- gaseous NbO, name: niobium monoxide: ωB97M-V without VV10//ωB97X-D3(BJ) (remark: not checked against measurements) isotropic static electronic polarizability 15.2 Å³
- an adatom of Au on free-standing monolayer 2H-MoSe2: rev-vdW-DF2 stable charge state at midgap Fermi level 0.00 e
- wurtzite AlN with an In cation site fraction of 8.33% and every dopant column along c fully occupied, stress-free conditions, Al44In4N48 computational cell, concerted polarization reversal of the whole cell via the layered hexagonal geometry: DFT (LDA) (remark: not checked against measurements) polarization reversal barrier 255.7 meV per formula unit, energy of the polarization-reversed state with respect to the starting state, for a fixed dopant arrangement 0.0 meV per formula unit, Psp (half the switching charge along c) 134.0 μC/cm²
- Sn(C2H4O7P2)(H2O)2²⁻ (aq), distorted seesaw, singlet, ligand bound by 2 phosphoryl O, protonated at alcohol O; ligand, in any protonation state: 1-hydroxyethane-1,1-diphosphonate: ωB97M-V/SMD//B3LYP-D4 with no outer waters IAO charge on Sn 1.09 e, intrinsic atomic orbital charge on the 1-hydroxyethane-1,1-diphosphonate ligand -3.13 e, average IAO charge per water ligand 0.02 e, max q_IAO(H) 0.410 e
- Si (Fd-3m), in tension along [110], other stresses relaxed: DFT-PBEsol true stress in tension at 15% strain 15.6 GPa, true stress in tension at 17.5% strain 16.5 GPa, true stress in tension at 18.4% strain 16.5 GPa, true stress in tension at 20% strain 16.4 GPa, true stress in tension at 22.5% strain 15.7 GPa
- CaF2(111), reaction Ca(CH3)* + F* + Al(CH3)3(g) → Ca(CH3)2* + AlF(CH3)2(g) at a top Ca atom (originally bonded to 7 F), 1.52 nm² cell: HSE06-D3(BJ)//r2SCAN+rVV10 (remark: not checked against measurements) energy change on ligand uptake 1.03 eV
- RuCl2 → RuCl + Cl (gas phase): CCSD(T)//ωB97X-D3(BJ) (remark: not checked against measurements) 0 K bond dissociation energy 4.05 eV
- β-Si3N4 (0001) surface with NH2 and NH densities of 6.0 and 6.0 nm⁻², respectively, reaction N-GaMe2* + NH3 → N-GaMe(NH2)* + CH4 (co-reactant's ligand exchange; following N-H* + GaMe3 → N-GaMe2* + CH4; the grafted Ga is bonded to one N and one NH2 of the surface), 1.50 nm² slab cell: rev-vdW-DF2//r2SCAN+rVV10 (remark: r2SCAN+rVV10 missed its lab check on barriers) activation barrier relative to the adsorbed state 1.56 eV, transition-state energy relative to the separated reactants 1.13 eV, ΔE‡_rev (referenced to an intermediate) 1.90 eV
- tellurium-I, substitutional arsenic impurity (As_Te): hybrid DFT (HSE06) r_min(As–Te), charge state q = -1 2.63 Å, arsenic displacement from the lattice site in the -1 charge state 0.05 Å
- formation of SiH2F(OH) and SiH3(PH2) from HF and SiH2(OH)(SiH2PH2) in aqueous solution, un-ionized molecules at 1 M in pure water, without explicit solvation: DLPNO-CCSD(T)/CBS//B3LYP-D4 plus ωB97M-V/SMD solvation (remark: checked against only a few measurements; the continuum hydrates HF too weakly) change in Gibbs energy on reaction at 25 °C -144.4 kJ/mol
- amorphous SiBCN (hydrogen content 8 at.%, cell composition Si28B24N54C8H10), reaction Si-N + NH3 → Si-NH2 + H-N of one molecule with one Si-N bond, attack at Si 4-fold coordinated by N, leaving N 3-fold coordinated by Si at 108° and 129° to the reacting bond, one 1.84 Å bond chosen for low TS and product energies: r2SCAN+rVV10 (remark: barely checked against measurements; the glass is a bond-switching model; this glass's gap and easiest reactions may be those of defects; probably about 0.2 eV too low, to judge by coupled cluster on molecules) ΔE‡ (relative to the separated gas molecule and glass) -0.75 eV, reaction barrier measured from the molecule's most stable state beside the bond 0.66 eV
- Br/h-BN (one atom on a pristine free-standing monolayer): HSE06-D3(BJ) on r2SCAN+rVV10 geometries (remark: r2SCAN+rVV10 missed the one such barrier measured; bonds of the sheet break open; partly strain, at r2SCAN+rVV10's lattice constant) energy at the translocation transition state referenced to the gas-phase atom 10.47 eV, energy relative to ½ Br2 (at the transition state for passing through) 11.62 eV
- isolated slab with 5 metal-atom layers built from bulk P21/c HfO2 in the (-111) orientation, HCl adsorbed on both faces, 3 per 44 Å² on each: r2SCAN+rVV10 (remark: not checked against measurements) interlayer separation Δz between cation planes 1 and 2 (plane 1 at the surface, two-face average) 3.141 Å, interlayer separation Δz between cation planes 2 and 3 (plane 1 at the surface, two-face average) 3.146 Å
- a-InGaZnO (In:Ga:Zn = 2:3:1), Ga atom (with a share of the trapped electrons; neighbours O at 1.82, 1.91 and 1.92 Å; nearest metal In at 2.69 Å; 1.37 Å from the defect) at an O vacancy (charge 0; the missing O was bonded to 1 In, 1 Ga and 1 Zn; nearest metals Ga at 1.4 Å, Zn at 2.0 Å, In at 2.0 Å, In at 3.3 Å and Zn at 3.4 Å): DFT (r2SCAN) (remark: a learned potential made the glass) defect-induced increase in the s-electron population of the atom's sphere 0.07
- MoCl5 adsorbed on the clean InP(110) surface, intact molecule, surface coverage 0.68 nm^-2: ωB97M-V//r2SCAN+rVV10 (remark: the same calculation in r2SCAN+rVV10 missed its lab check; partly dissociated, with a bond stretched by over 18%) Ead (negative values indicate attraction to the surface) -2.80 eV
- CSL Σ5 symmetric tilt grain boundary on (310), tilt axis [001], in fcc Ir: DFT-PBEsol (remark: not checked against measurements) work of separation 5.27 J/m^2